Simulation summary

HSE run on Be3HgTe4 [P-43m] finished: calculated band gap E_g = 1.7 eV
HSE run on Ti3C2O [No. 12], (010) surface, 4.5 Å film finished: calculated band gap E_g = 0.0 eV
GGA-PBEsol run on Sb6S2Te7 [No. 12], (100) surface, 8.3 Å film finished: calculated band gap E_g = 0.5 eV
SCAN+rVV10 run on Pb2OF2 [No. 137], (100) surface, 16.3 Å film finished: calculated band gap E_g = 3.4 eV
HSE12s run on V5Mo7 [C2/m], (100) surface, 6.5 Å film finished: calculated band gap E_g = 0.0 eV
HSE run on Mg4ZnIn5 [P-1], (001) surface, 13.5 Å film finished: calculated band gap E_g = 0.0 eV
HSE run on Ti2AgAu3Ga2 [No. 99] finished: calculated band gap E_g = 0.0 eV
BEEF-vdW run on ZnTe (zinc telluride) [No. 59], (100) surface, 8.6 Å film finished: calculated band gap E_g = 1.8 eV; vs experiment: bulk ZnTe (zincblende, F-43m): band gap 2.3 eV
vdW-DF3-opt2 run on TaNi2Al3 [No. 123] finished: calculated band gap E_g = 0.0 eV
HSE run on MgTaRh2 [No. 139], (100) surface, 8.4 Å film finished: calculated band gap E_g = 0.0 eV
HISS run on RhNbO4 [No. 13], (001) surface, 10.2 Å film finished: calculated band gap E_g = 2.8 eV
BEEF-vdW run on ZrPo [P63/mmc] finished: calculated band gap E_g = 0.0 eV